Calculated properties

Ni<sub>2</sub>YSb<sub>2</sub> (space group P4/nmm, tetragonal); DFT-LDA; calculated VBM–CBM gap: 0.0 eV
Mo<sub>5</sub>Ta<sub>4</sub> (space group I4/mmm, tetragonal); rev-vdW-DF2; calculated VBM–CBM gap: 0.0 eV
Y2TaNbO8 (space group C2); evGW0@r2SCAN; calculated VBM–CBM gap: 5.9 eV
Th2NSbO (space group I-4m2); sX-LDA; calculated VBM–CBM gap: 0.7 eV
CaMn2NP, (100) film, about 7 Å thick (on the ordered crystal's own axes); HSE12s; calculated VBM–CBM gap: 0.0 eV
Sn<sub>3</sub>Ti<sub>3</sub>Zr<sub>2</sub>Hf (space group Amm2, orthorhombic); DFT-LDA; calculated VBM–CBM gap: 0.0 eV
ZnCrTi<sub>2</sub> (space group P4/mmm, tetragonal); HSE; calculated VBM–CBM gap: 0.0 eV
Bi<sub>2</sub>AsS (space group R-3m, rhombohedral), (11-20) slab, film thickness 8.0 Å; HSE; calculated VBM–CBM gap: 0.0 eV
Sc<sub>5</sub>GeTe<sub>4</sub> (space group I4/m, tetragonal), (100) slab, film thickness 18.2 Å; r2SCAN+D3(BJ)-ATM+SOC; calculated VBM–CBM gap: 0.0 eV
MnSrSi, film, in (100) orientation,, film thickness ~10 Å, plane indexed on the ordered lattice, La replacing the outermost Sr atoms; HSE; calculated VBM–CBM gap: 0.0 eV
NbSe<sub>2</sub>Cl<sub>2</sub> (space group P-1, triclinic), ultrathin sheet, layer number N = 1; HSE12s; calculated VBM–CBM gap: 2.1 eV
AlGa<sub>2</sub>Rh<sub>4</sub>Y (space group R-3m, rhombohedral), (10-10) slab, film thickness 3.7 Å; HSE; calculated VBM–CBM gap: 0.0 eV
Ru<sub>3</sub>MnNbTa (space group I4/mmm, tetragonal); MS-PBEl; calculated VBM–CBM gap: 0.0 eV
NiCu<sub>2</sub>Co<sub>3</sub>W<sub>2</sub> (space group C2, monoclinic); DFT-LDA; calculated VBM–CBM gap: 0.0 eV
Ir<sub>3</sub>HfCa<sub>2</sub> (space group P6<sub>3</sub>/mmc, hexagonal); r²SCAN; calculated VBM–CBM gap: 0.0 eV
MoWNb<sub>2</sub>C<sub>4</sub> (space group P3m1, trigonal); HSE; calculated VBM–CBM gap: 0.0 eV